DFT results

| formula | space group | method | remark | ω$_{max}$(Γ) [cm-1] |
|---|---|---|---|---|
| NbNiAl$_{2}$ | #123 | PET-OMat-S (machine-learned potential) | without LO-TO splitting | 344 |
| RbCuFCl$_{2}$ | #140 | PET-MAD-S 1.6 (machine-learned potential) | without LO-TO splitting | 415 |